## isolated Ru adatom on Cu(100) under 3% biaxial compressive strain
RPBE results
remark: the same calculation in r2SCAN+rVV10 missed its lab check on metal adatoms
E_ads (vs. isolated atom, negative = bound): -3.165 eV

## initially bare CoSi2(111), ending in a Si-Co-Si trilayer, after adsorbing 16.4 F per nm², 1.10 nm² slab cell
RPBE//r2SCAN+rVV10 results
remark: a rebuilt layer, which a real surface needn't reach; r2SCAN+rVV10's magnetism here may be an artefact
Φ: 6.29 eV
modification-induced work function change, ΔΦ: 1.24 eV

## zinc-blende Si0.5Ge0.5, Os substituting for Si, ordered alloy, ground-state structure in each charge state
r²SCAN results
remark: the same atoms are lower as another defect; not checked against measurements
defect relaxation volume for q = 0: 0.3 Å3
slope of the defect formation energy versus biaxial strain in the (001) plane (tensile positive) for charge state 0: -2 meV/%
slope of defect formation energy vs. axial tensile strain, uniaxial stress in the [110] direction, q = 0: -1 meV/%

## hydroxylated (0001) surface of wurtzite ZnO, bearing 5.6 bridging OH per nm², after uptake of 3.7 HF per nm², removal of one surface atom as ZnF2(g), 1.08 nm² slab cell
RPBE//r2SCAN+rVV10 results
remark: not checked against measurements; a rebuilt layer, which a real surface needn't reach; an upper bound; the polar slab has an unscreened field
ΔE_removal at the most favorable site found, with any ligands drawn from the surface: 2.89 eV